Simulation summary

reaction Ti(CH3)2Cp2(g) + 1/2 Si2Cl6(g) + 11/2 H2(g) → TiSi(s) + 6 C2H4(g) + 3 HCl(g)
functional: ωB97M-V with measured sublimation enthalpies and rev-vdW-DF2's formation energy of the solid
remark: this method missed its lab check
reaction enthalpy at 298 K: 2.81 eV